DFT results

[r2SCAN] terlinguaite (Hg₂OCl): hole mass (along b) = 0.98 m_e, hole mass (at 9° from [10−1]) = 1.2 m_e, hole mass (at 23° from [101]) = 2.8 m_e